r2SCAN meta-GGA predicts that a (100) slab of SrPt$_2$InGe (P4/nmm, tetragonal) has a surface energy of 0.8 J/m2.
r2SCAN+rVV10 predicts that AgZn$_2$BO$_4$ (I$\bar{4}$2m, tetragonal) has a volume of 10 Å³/atom.
r2SCAN+rVV10 predicts that MnSI (Pmmn, orthorhombic) has a formation energy of -0.7 eV/atom.
r2SCAN meta-GGA gives Pb15Zr16VO48 (P1) a formation energy of -2.7 eV/atom.
r2SCAN+rVV10 gives Ta$_2$V$_3$Ge (P6$_3$/mmc, hexagonal) a density of 10.99 g/cm³, an energy above competing phases of 16 meV/atom, a cohesive energy of 6.22 eV/atom and a states at Fermi level of 1.11 per eV per atom.
DD-RSH-CAM with spin-orbit coupling predicts that MgZn$_3$Se$_4$ (I$\bar{4}$2m, tetragonal) has a calculated band gap of 3.2 eV.
r2SCAN meta-GGA predicts that the Va$_\text{O}^{0}$ defect in BaLaMgRuO$_6$ (R3, rhombohedral) (under oxygen-rich conditions) has a formation energy of 3.9 eV.
As measured, LiGaSe2 (Pna21) has a density of 4.24 g/cm³ (single crystal, calculated from X-ray cell). r2SCAN meta-GGA gives LiGaSe$_2$ (I$\bar{4}$2d, tetragonal) a density of 4.17 g/cm³, an energy above competing phases of -83 meV/atom and a cohesive energy of 3.43 eV/atom.